Calculated properties

Task: estimate the DFT-HSE06 result for PdIn3Bi3 in I4mm (remark: doubtful: it includes the strain energy of another functional's geometry).
Answer: formation energy -0.1 eV per atom

Task: estimate the DFT (LDA) result for Sn3PbO8 in Pm (-2% biaxial strain in the (001) plane).
Answer: onset of strong absorption (10 per μm) 2.372 eV, reflectance at 589 nm 18.83 %, refractive index at 589 nm 2.472, extinction coefficient at 589 nm 0.355, refractive index at 193 nm 2.183 and extinction coefficient at 193 nm 0.578

Q: What does DFT-PBEsol give for yttrium chromium silicide (YCr₂Si₂) in I4/mmm, no. 139 (biaxially strained by -2% in the (001) plane)?
A: The volume is 15 Å³ per atom.

Task: estimate the DFT-r2SCAN result for LaZnGa3 in I-4m2 (+1.8% shear strain between [100] and [001]).
Answer: density of states within about 0.2 eV of the Fermi level 0.227 states/eV per atom, energy relative to the unstrained cell 0.010 meV/atom and shear stress 0.417 GPa

Task: estimate the SG4 result for LiNbCoAl intermetallic in F4̄3m, no. 216 (remark: doubtful).
Answer: mean electronic relative permittivity 27.85 and long-wavelength refractive index (mean over directions) 5.277

Task: estimate the DFT-r2SCAN result for Pd₂AlSn intermetallic in P2₁/c, no. 14.
Answer: shortest distance from Al to its first shell of neighbours 2.516 Å and longest distance from Al to its first shell of neighbours 3.070 Å

Task: estimate the DFT-PBEsol result for lanthanum tin lead oxide (La₄SnPbO₁₀) in P2/m, no. 10.
Answer: hole mass (harmonic mean over directions) 1.797 m_e

Q: What does rev-vdW-DF2 give for SnZnSSe in P6₃mc, no. 186 (biaxially strained by +1% in the (0001) plane)?
A: The volume is 27 Å³ per atom.

Task: estimate the DFT-PBEsol result for zirconium dialuminide in P6₂22, no. 180.
Answer: lowest optical phonon at the zone centre (negative if imaginary) -71.84 cm⁻¹

Task: estimate the DFT-HSE06 result for a sheet of Sn2SeTe (+2.4% biaxial strain in its plane).
Answer: calculated band gap 1.1 eV

Q: What does r²SCAN+rVV10 give for WPtNi2Al4 in R3m (+1.5% uniaxial strain along [11-20])?
A: The volume is 13 Å³ per atom.

Q: What does DFT (LDA) give for scandium manganese boride (ScMn₂B₆) in Immm, no. 71 (spins antiparallel between neighbouring (110) planes) (remark: doubtful: it includes the strain energy of another functional's geometry)?
A: The energy relative to the ferromagnetic start is 6.25 meV per Mn atom.

Task: estimate the TPSS result for FeNiP in P-62m (on the lattice of FeNiAs).
Answer: net magnetic moment 0.7 μB per atom

Q: What does DFT-PBEsol give for Mn4Pd8MgGaBi2 in C2/m?
A: The density of states within about 0.4 eV of the Fermi level is 0.448 states/eV per atom, the spin polarisation near the Fermi level is -17.88 %, the shear modulus (Hill average) is 22.89 GPa, the Young's modulus (Hill average) is 64.79 GPa, the largest spin moment on one atom is 3.975 μB and the Poisson's ratio (Hill average) is 0.415.

Q: What does DFT-HSE06 give for VFe₅Al₂ intermetallic in R3̄m, no. 166 (remark: doubtful: the run may have ended in a false, metastable or unconverged electronic or spin state)?
A: The density of states within about 0.2 eV of the Fermi level is 0.534 states/eV per atom, the spin polarisation near the Fermi level is -31.26 % and the largest spin moment on one atom is 3.027 μB.

Q: What does DFT-PBEsol give for NbPt2Ni in I4/mmm (on the lattice of HfPt2Ni)?
A: The net magnetic moment is 0.0 μB per atom.

Task: estimate the DFT-HSE06 result for ordered PdSi₂.₅Ge₀.₅P₂ in P1, no. 1 (-1.5% [010] uniaxial strain).
Answer: longest distance from Si to its first shell of neighbours 2.457 Å and mean transverse strain 0.416 %

Q: What does DFT-PBEsol give for ordered Hf₀.₅Zr₀.₅GeO₄ in P4̄2m, no. 111 (remark: doubtful)?
A: The mean electronic relative permittivity is 5.977 and the long-wavelength refractive index (mean over directions) is 2.445.

Task: estimate the DFT-PBEsol result for iron cobalt nickel boride (FeCoNi₆B₄) in Amm2, no. 38.
Answer: net magnetic moment 0.2 μB per atom

Q: What does TPSS give for MgNbNi2 in Fm-3m (remark: doubtful: it includes the strain energy of another functional's geometry)?
A: The formation energy is -0.1 eV per atom.

Q: What does PET-OMat-S (machine-learned potential) give for CdCu₂GeS₂Te₂ in P1, no. 1?
A: The bulk modulus is 52 GPa.

Q: What does PET-OMAD-S (machine-learned potential) give for Zr6C in P-31m?
A: The shear modulus (Hill average) is 41.12 GPa, the Young's modulus (Hill average) is 107.3 GPa, the elastic constant C11 is 145.3 GPa, the elastic constant C12 is 64.70 GPa, the elastic constant C13 is 59.98 GPa and the elastic constant C33 is 168.7 GPa.

Q: What does DFT-r2SCAN give for Ta3NbN4 in Imm2 (+1% biaxial strain in the (010) plane)?
A: The lattice constant a is 2.973 Å, the lattice constant b is 11.50 Å, the lattice constant c is 5.150 Å, the density is 13.04 g/cm³, the mean distance to the nearest neighbour is 2.234 Å and the shortest distance from Nb to its first shell of neighbours is 2.247 Å.

Task: estimate the DFT-r2SCAN result for rocksalt indium monoselenide.
Answer: lattice constant a 5.862 Å, density 6.391 g/cm³ and mean distance to the nearest neighbour 2.931 Å
Measurements on InSe (phase not stated) find a density of 5.55 g/cm³.